Computed values

According to r2SCAN meta-GGA, a neutral vacant Se site (next to 1 Ca, 3 Sc and 2 Y) in CaYSc$_{2}$Se$_{4}$ (space group P2/m) (supercell of 32 atoms) has a N(E) within ~0.4 eV of E$_{F}$ of 0.519 states/eV per atom. At the HSE06 hybrid DFT level, a Cu-for-Co substitution in La$_{3}$CoSn (space group Pm-3m) (1 out of 8) shows a N(E) within ~0.4 eV of E$_{F}$ of 0.495 states/eV per atom. According to SOGGA, Cu substituting for Ni in Ni3Si (space group Pm-3m) (1 in 24) has a N(E) within ~0.4 eV of E$_{F}$ of 0.540 states/eV per atom. According to r2SCAN meta-GGA, SrAu$_{10}$Al$_{2}$ (space group P-1) has a N(E) within ~0.4 eV of E$_{F}$ of 0.264 states/eV per atom. At the r2SCAN meta-GGA level, a neutral vacant Ta site in Ta$_{4}$CuGa (space group I422) (supercell of 24 atoms) shows a N(E) within ~0.4 eV of E$_{F}$ of 0.736 states/eV per atom. According to r2SCAN meta-GGA, Fe10CoPd (space group C2/m) (remark: doubtful: two programs disagree under PBEsol) has a N(E) within ~0.4 eV of E$_{F}$ of 0.535 states/eV per atom. At the rev-vdW-DF2 level, neutral interstitial Ti in Ti$_{6}$PtSn$_{2}$ (space group P-62m) (supercell of 27 atoms) shows a N(E) within ~0.4 eV of E$_{F}$ of 1.088 states/eV per atom. According to vdW-DF, a neutral Cu vacancy (8-fold site) in Sr5Cu3 (space group Fmmm) (32-atom cell) has a N(E) within ~0.4 eV of E$_{F}$ of 0.717 states/eV per atom. According to DFT (PBEsol), a Ga-for-Pt substitution in L1₂-ordered Pt$_{3}$Ag (with 16.7% gallium) has a N(E) within ~0.4 eV of E$_{F}$ of 0.560 states/eV per atom. At the DFT (PBEsol) level, VSiGe (space group P3$_{2}$12) shows a N(E) within ~0.4 eV of E$_{F}$ of 0.499 states/eV per atom and a mixing energy relative to VSi$_{2}$ and VGe$_{2}$ in the P6222 structure of 31.24 meV atom⁻¹. At the rVV10 level, a Nb-for-Ta substitution in ZrTaSe$_{2}$Te$_{2}$ (space group P-3m1) (with 25% niobium) shows a N(E) within ~0.4 eV of E$_{F}$ of 0.429 states/eV per atom. At the r²SCAN+D3(BJ)-ATM level, a neutral Ga antisite on the Al site (8-fold site) in Au$_{3}$GaAl$_{2}$ (space group P2$_{1}$/m) (supercell of 24 atoms) shows a N(E) within ~0.4 eV of E$_{F}$ of 0.252 states/eV per atom. According to DFT (PBEsol), a neutral vacant W site (site 1 of 8) in ordered W$_{0.6875}$Mo$_{0.3125}$ (space group Pm) (supercell of 32 atoms) has a N(E) within ~0.4 eV of E$_{F}$ of 0.516 states/eV per atom. At the MS-B86bl level, a Sn-for-Pt substitution in L1₁-ordered PtCu (with 25% tin) shows a N(E) within ~0.4 eV of E$_{F}$ of 0.318 states/eV per atom. According to rev-vdW-DF2, TaNbNi (space group Fmmm) has a N(E) within ~0.4 eV of E$_{F}$ of 1.005 states/eV per atom. According to DFT-LDA, Zr$_{6}$N$_{6}$Te$_{2}$S (space group P-31m) has a N(E) within ~0.4 eV of E$_{F}$ of 0.084 states/eV per atom.